Crystal & System & Method & Remark & Result \\
\hline
(110)-oriented silicon in which every top surface atom carries one H atom & etch step (*Si)(*SiH)Si(OH)2 + H2O(g) + NH3(g) → (*SiH)Si(OH)3 + *SiH + NH3(g) (H2O breaking the Si-Si back bond, with NH3 as the proton's relay; once the site has reacted with 1 H2O), simulation cell of 1.25 nm² & r2SCAN+rVV10 & - & length of the new silicon–oxygen bond in the reaction product 1.64 Å; length of the new silicon–hydrogen bond in the reaction product 1.49 Å \\
TiN(111), with a full layer of O in the places of the next N, and H on one O in three & reaction O-H* + Si2Cl6 → O-Si(SiCl3)Cl2* + HCl (first ligand exchange; SiCl3 = trichlorosilyl), 0.93 nm² cell & r2SCAN+rVV10 & - & r(Si-O), bond formed, in the product geometry 1.65 Å \\
a-InGaZnO4 (6.9 OH/nm²) & reaction O-H* + Si2H6 → O-SiH3* + SiH4 (first ligand exchange), in-plane supercell area of 1.16 nm² & r2SCAN+rVV10 & one patch of a glass that a learned potential made & length of the new silicon–oxygen bond in the reaction product 1.62 Å \\